First-principles data

crystal, space group, case, method, remark, result
cubic Ru, Fm-3m, Nb substituting for Ru at an intrinsic stacking fault (ISF) on (111), r2SCAN (VASP), not checked against measurements, "segregation energy (on the site nearest the fault plane, negative if bound) 0.180 eV; segregation energy (on the lowest site near the fault, negative if bound) -0.046 eV"
cubic SiC, F-43m, "Ga_Si at the (111) CTB, ortho-twin, in the -1 charge state", HSE06 on r2SCAN geometries, not checked against measurements, "segregation energy (on the site nearest the fault plane, negative if bound, from the side of the polar fault on which the guest's energy is lower) -0.018 eV"